r2SCAN predicts that Ce3SnO8 (space group Pm-3m, No. 221) has a hole effective mass (harmonic mean over directions) of 2.083 m_0. PBEsol gives In3AlAs2Sb2 (space group Cmm2, No. 35) (uniaxial strain ∥ [010]: +0.5%) (remark: without LO-TO splitting) a highest-frequency Γ mode without LO–TO splitting of 307 cm^-1.